Simulation summary

Compound	System	Theory	Remark	Apparent barrier (transition state vs. separated reactants) [eV]
1 ML H(fcc)/Ru(0001)	reaction MoCl5 → MoCl4* + Cl*, simulation cell cross-section 1.01 nm²	RPBE//r²SCAN+rVV10	r2SCAN+rVV10 missed its lab check on barriers	1.08